DFT results

DD-PBE0 on HSE06 geometries predicts that W at the Ga position (W_{Ga}) in hexagonal GaN (charge +2, spin 1/2, about Cs symmetry, nucleus: Ga with 4 N at 1.93 to 2.03 Å, 3.28 Å from the atom with the most spin) (remark: the isotropic part lacks core polarization) has a ⁶⁹Ga isotropic hyperfine coupling of 107 MHz and a Ga-69 dipolar hyperfine constant A_dip (A∥ = A_iso + 2A_dip) of 7.15 MHz.